First-principles data

PBEsol on r2SCAN+rVV10 geometries gives an m-HfO$_{2}$ (001) slab in vacuum (P21/c, 6 cation layers) (2×1 cell, bare, doped with 1 Al for Hf and 1 interstitial H per 53 Å² cell, dopants in the second cation layer) (remark: the same calculation in r2SCAN+rVV10 missed its lab check) an E(Al in the given layer) − E(Al at the film center) of -0.326 eV per Al.